DFT results

Formula	Space group	Functional	Offset of the lowest direct gap above the band gap computed with DD-r²SCANH [eV]
Sr3W2O9	C2/c	DD-r²SCANH with spin-orbit coupling	0.03
Cs2Nb2OSe5	P21	DD-r²SCANH with spin-orbit coupling	0.15